DFT results

ordered Cd0.2Hg0.8Te(100) surface (Imm2, no. 44), 9.2 Å film; DFT (PBEsol); E_surf: 0.19 J/m²
LaIrSn3(100) surface (I4mm, no. 107), 11.9 Å film; rVV10 (remark: doubtful: it includes the strain energy of another functional's geometry); E_surf: 0.79 J/m²
Ca2Pd3(110) surface (Cmce, no. 64), 7.0 Å film; DFT (PBEsol); E_surf: 1.26 J/m²
V2Pt3Zn(110) surface (P4/mmm, no. 123), 7.7 Å film; SOGGA (remark: doubtful: it includes the strain energy of another functional's geometry); E_surf: 2.81 J/m²
SrAuAg(110) surface (Pnma, no. 62), 4.0 Å film; HISS (remark: doubtful: it includes the strain energy of another functional's geometry); E_surf: 0.73 J/m²
BaAgSbSe3 (P21/m), (010) surface, 4.2 Å film; HSE06 hybrid DFT (remark: doubtful: it includes the strain energy of another functional's geometry); E_surf: 0.31 J/m²
YRuSn2(001) surface (Cmcm, no. 63), 7.4 Å film; DFT (PBEsol); E_surf: 1.32 J/m²
Na3CoO2(100) surface (P4_2/mnm, no. 136), 13.9 Å film; HISS (remark: doubtful: it includes the strain energy of another functional's geometry); E_surf: 0.54 J/m²
La2BiTe (R-3m), (11-20) surface, 9.2 Å film; r²SCAN+D4; E_surf: 0.94 J/m²
Mn2Fe(001) surface (C2/c, no. 15), 9.8 Å film; vdW-DF3-opt1 (remark: doubtful: it includes the strain energy of another functional's geometry); E_surf: 3.18 J/m²
Mg2NiAg(110) surface (P4/mmm, no. 123), 15.2 Å film; DFT (PBEsol); E_surf: 1.18 J/m²
PdNi4(110) surface (I4/mmm, no. 139), 9.0 Å film; HISS (remark: doubtful: it includes the strain energy of another functional's geometry); E_surf: -0.17 J/m²
Cu2HfSe3(110) surface (C2/m, no. 12), 3.7 Å film; HSE06 hybrid DFT; E_surf: 0.32 J/m²
Y3Cu2(110) surface (Cmmm, no. 65), 8.5 Å film; HSE06 hybrid DFT (remark: doubtful: it includes the strain energy of another functional's geometry); E_surf: 1.24 J/m²
IrNi4(100) surface (I4/m, no. 87), 8.4 Å film; optPBE-vdW (remark: doubtful: it includes the strain energy of another functional's geometry); E_surf: 2.53 J/m²
TiRhZn(11-20) surface (P-3m1, no. 164), 6.5 Å film; HSE06 hybrid DFT (remark: doubtful: it includes the strain energy of another functional's geometry); E_surf: 1.76 J/m²